Q: What does DD-r2SCAN give for Y at the Hf position complexed with the H interstitial (Y_Hf–H_i) in HfSiO4 [I41/amd] (lowest-energy structure taken separately for each charge) (remark: not checked against measurements)?
A: The relaxation volume in charge state 0 is 9.6 Å^3, the formation energy sensitivity to equibiaxial tensile strain in the (001) plane for the defect with charge 0, ∂E_form/∂ε is -203 meV/%, the dE_f/dε for uniaxial stress ∥ [100] (ε > 0 in tension, q = 0, min. over orientations) is -119 meV/% and the dE_f/dε for uniaxial stress ∥ [100] (ε > 0 in tension, q = 0, max. over orientations) is -74 meV/%.

Task: estimate the DFT-PBEsol result for randomly distributed substitutional Cu on Ni sites in NiSi [Pnma] (24% of Ni sites, equivalent to 12.0 per 100 total lattice sites) (remark: a cell changed shape, which a film might not allow).
Answer: density of states at the Fermi level 0.34 states/(eV atom)